compound; system; method; remark; result
CH3CHCH adsorbed on Mo(321); -; r2SCAN+rVV10//rev-vdW-DF2; "the same calculation in rev-vdW-DF2 missed its lab check; some starts fell apart, so it may be short-lived"; formation energy (against CH4(g) and H2(g)) 1.44 eV
Ru(0001) with adsorbed PH₂; -; RPBE//rev-vdW-DF2; the same calculation in rev-vdW-DF2 missed its lab check; formation energy (against PH3(g) and H2(g)) -1.55 eV
Rh(211) with adsorbed CCOH; -; r2SCAN+rVV10//rev-vdW-DF2; "the same calculation in rev-vdW-DF2 missed its lab check; the slab's lower magnetic state isn't used"; formation energy (against CH4(g), H2O(g) and H2(g)) 2.21 eV
CH3C(O)CC(CH3)O adsorbed on Ir(211); -; optB88-vdW//rev-vdW-DF2; the same calculation in rev-vdW-DF2 missed its lab check; formation energy (against CH4(g), H2O(g) and H2(g)) 3.44 eV
F_O defect in amorphous InGaZnO₄; at an O site originally bonded to Ga at 1.90 Å, Zn at 2.13 Å, In at 2.18 Å, In at 2.25 Å, Fermi level at the conduction band minimum, against ½F2 and ½O2; HISS; "a learned potential made the glass; not checked against measurements; one site in one model"; "formation energy (charge +1) -0.33 eV; formation energy (charge -1) 0.31 eV"